Simulation summary

arsenic dangling-bond site (2 Ga + 1 In back bonds) with extra Cl near the interface that Al2O3 forms with the (110) surface of In0.5Ga0.5As, 1.0 Å into the In0.5Ga0.5As from interface 2, the lower (110) face of In0.5Ga0.5As against Al2O3 | r2SCAN (remark: one site in one model; the site was built around H, so may be tight; a lower structure may be missing; the passivant also bonds to other atoms; a nearby site is lower; a lower state of another sort isn't counted; not checked against measurements) | chlorine binding energy referenced to the free atom (Fermi energy at the In0.5Ga0.5As valence-band maximum, positive if favourable) 1.21 eV | chlorine binding energy referenced to the isolated atom (Fermi energy at the center of the In0.5Ga0.5As bandgap, positive if favorable) 1.11 eV | Cl removal energy referenced to the free atom at EF = Ev + Eg of In0.5Ga0.5As (positive if bound) 1.02 eV
nitrogen-vacancy–chlorine complex near the interface of Al2O3-capped Al0.25Ga0.75N(0001), 1.5 Å into the Al0.25Ga0.75N from interface 1, the Ga face, (0001), of Al0.25Ga0.75N against Al2O3 | HSE06 (remark: one site in one model; not checked against measurements) | binding energy Eb referenced to an isolated Cl atom, positive for a bound state, with the defect charge unchanged at 0 1.15 eV
interfacial Al dangling bond backed by three N, with Cl added, in Si3N4 on the polar faces of Al0.25Ga0.75N, 0.7 Å into the Al0.25Ga0.75N from interface 1, the metal face, (0001), of Al0.25Ga0.75N against Si3N4 | HISS (remark: one site in one model; the site was built around H, so may be tight; a lower structure may be missing; not checked against measurements) | binding energy Eb referenced to an isolated Cl atom, positive for a bound state, with the defect charge unchanged at 0 3.71 eV | chlorine binding energy referenced to the free atom (Fermi energy at the Al0.25Ga0.75N valence-band maximum, positive if favourable) 0.01 eV | chlorine binding energy referenced to the isolated atom (Fermi energy at the center of the Al0.25Ga0.75N bandgap, positive if favorable) 2.31 eV | Cl removal energy referenced to the free atom at EF = Ev + Eg of Al0.25Ga0.75N (positive if bound) 3.71 eV
•C≡Si3 center with Cl added close to the interface of Al2O3 with (0001)-oriented 4H-SiC, 1.0 Å into the 4H-SiC from interface 2, the C face, (000-1), of 4H-SiC against Al2O3 | HSE06 (remark: one site in one model; the site was built around H, so may be tight; a lower structure may be missing; includes a wider rearrangement of the stack; involves a charge that breaks a bond of the interface's own; not checked against measurements) | Cl removal energy referenced to the free atom at EF = (Ec + Ev)/2 of 4H-SiC (positive if bound) 3.37 eV
C dangling bond (backed by three Si, a C adatom over a second-layer C) with added Cl near the interface of SiO2 on the polar faces of 4H-SiC, 0.4 Å into the amorphous SiO2 from interface 1, the Si face, (0001), of 4H-SiC against SiO2 | HSE06 (remark: one site in one model; the site was built around H, so may be tight; a lower structure may be missing; a nearby site is lower; a lower state of another sort isn't counted; not checked against measurements) | binding energy Eb referenced to an isolated Cl atom, positive for a bound state, with the defect charge unchanged at +1 0.49 eV